DFT results

According to HISS, Zn-on-Al substitutional defect near the amorphous Al2O3/amorphous In3GaZn2O8 heterointerface (0.3 Å into the amorphous Al2O3 from interface 1, at a site bonded to 4 O) (remark: one site in one model; shallow levels aren't counted) has a thermodynamically stable charge state with EF at the valence band maximum of amorphous In3GaZn2O8 of 1 e and a thermodynamically stable charge state for EF at the a-In3GaZn2O8 CBM of -1 e. According to TASK, In-on-Hf substitutional defect near the amorphous HfO2/amorphous In3GaZn2O8 heterointerface (1.2 Å into the amorphous HfO2 from interface 2, at a site bonded to 6 O) (remark: one site in one model; shallow levels aren't counted) has a thermodynamically stable charge state with EF at the valence band maximum of amorphous In3GaZn2O8 of 1 e and a thermodynamically stable charge state for EF at the a-In3GaZn2O8 CBM of -1 e.